Crystal & Symmetry & System & Method & Remark & Result & measured \\
\hline
YSc2Se3 & P-3m1 & - & MACE-MPA-0 (machine-learned potential) & - & C44 59.77 GPa; Poisson's ratio (Hill) 0.282; polycrystalline longitudinal sound velocity 4.756 km/s; polycrystalline transverse sound velocity 2.622 km/s; θ$_D$ from the mean sound velocity 312.1 K & - \\
Rh5PtAl6 & Cmmm & - & HSE06 hybrid DFT & - & theoretical band gap 0.0 eV & - \\
AgSc$_5$S$_8$ & F$\bar{4}$3m, cubic & - & SCAN+rVV10 & - & hole conductivity effective mass (directional harmonic mean) 0.889 mₑ & - \\
Mo$_4$Se$_2$TeS$_5$ & Cm, monoclinic & in the Zr$_4$Se$_2$TeS$_5$ lattice & r²SCAN+rVV10 & - & average nearest-neighbour interatomic distance 2.410 Å; mean distance between the molybdenum site and the 6 closest atoms 2.595 Å & - \\
Zn$_2$HgSnS$_4$ & I$\bar{4}$2m, tetragonal & -1% (001) biaxial strain & PET-MAD-S 1.6 (machine-learned potential) & - & E$_{strain}$ 0.679 meV per atom; avg. in-plane stress (+ = tension) -0.455 GPa & - \\
InAlCu$_4$S$_6$ & Cm, monoclinic & +1% uniaxial strain parallel to [001] & HISS & - & theoretical band gap 0.0 eV & - \\
C$_2$H$_6$Hg & P2$_1$/c, monoclinic & pressure: 2 GPa & HLE17 & - & hole conductivity effective mass (directional harmonic mean) 1.996 mₑ & - \\
Al$_4$Cu$_2$WNb & C2, monoclinic & - & GGA-PBEsol & - & density of electronic states g(E) within roughly 0.4 eV on either side of the Fermi level 0.595 states/eV per atom & - \\
HfCaN$_2$ & I4$_1$/amd, tetragonal & - & r2SCAN meta-GGA & - & formation energy per atom -1.7 eV atom⁻¹ & - \\
Ba2HfSTe2Se & Immm & +0.8% biaxial strain in the (010) plane & r2SCAN meta-GGA & - & E$_{strain}$ 1.179 meV per atom; avg. in-plane stress (+ = tension) 0.778 GPa & - \\
rhombohedral bismuth iron oxide & - & +6.75% shear, axes [1$\bar{1}$00] and [0001] & GGA-PBEsol & - & magnetization M 0.0 μ_B/atom & BiFeO3 (perovskite): saturation moment per atom 0.01 μB (in a saturating field, 5 K, weak ferromagnetism of canted antiferromagnet, epitaxial film, SQUID magnetometry) \\
Pd$_2$BaAs$_2$ & C2/m, monoclinic & pressure: 3 GPa & r2SCAN meta-GGA & - & V/N 21 A^3/atom & - \\
Pd$_6$SbTe$_2$ & I4mm, tetragonal & - & PET-OMat-S (machine-learned potential) & - & bulk modulus 90 GPa & - \\
Ru$_2$ScBP & Cmcm, orthorhombic & - & MACE-MPA-0 (machine-learned potential) & - & V/N 14 A^3/atom & - \\
C6H8B2Se4 & P-1 & - & rVV10 & doubtful & hole conductivity effective mass (directional harmonic mean) 1.964 mₑ & - \\
MoLaN$_3$ & Ama2, orthorhombic & in the YMoN$_3$ lattice & BEEF-vdW & - & theoretical E$_g$ (direct) 1.373 eV & - \\
Na3ScCl6 & R-3 & on the lattice of Na3LuCl6 & PET-OMAD-S+D3(BJ) (machine-learned potential) & - & C44 13.15 GPa; Poisson's ratio (Hill) 0.288; polycrystalline longitudinal sound velocity 3.991 km/s; polycrystalline transverse sound velocity 2.178 km/s; θ$_D$ from the mean sound velocity 249.4 K & - \\
Mn$_4$CaBaAs$_4$ & Pm, monoclinic & +1% (001) biaxial strain & HSE06 hybrid DFT & - & theoretical band gap 0.0 eV & - \\
NbSrPSe$_2$ & P4/mmm, tetragonal & - & HSE06 hybrid DFT & doubtful: it includes the strain energy of another functional's geometry & formation energy per atom -0.9 eV atom⁻¹ & - \\
C$_5$H$_8$Te$_3$ & C2/c, monoclinic & - & r²SCAN+rVV10 & - & V/N 15 A^3/atom & - \\
AuCr$_2$N & Pmmn, orthorhombic & - & PBEsol+DMFT & not the ground state & largest long-lived d-shell local moment in the paramagnetic state 0.979 μ_B; max. instantaneous d moment 2.319 μ_B; m*/m$_{band}$ 1.881 & - \\
Ca6STeSe4 & C2/m & - & PET-MAD-S 1.6 (machine-learned potential) & without LO-TO splitting & highest optical phonon frequency at Γ 256 1/cm & - \\
SnInCu & P4/nmm, tetragonal & - & r2SCAN meta-GGA & - & density of electronic states g(E) within roughly 0.4 eV on either side of the Fermi level 0.332 states/eV per atom; configurational energy (P42/mmc ordering taken as zero) 5.397 meV per atom & - \\
ZnLuGe & P6$_3$/mmc, hexagonal & - & r2SCAN meta-GGA & doubtful: it relaxed to a cell whose proportions differ from the given one's by over 8% & lowest zone-center optical phonon frequency (negative if imaginary) 49.64 1/cm & - \\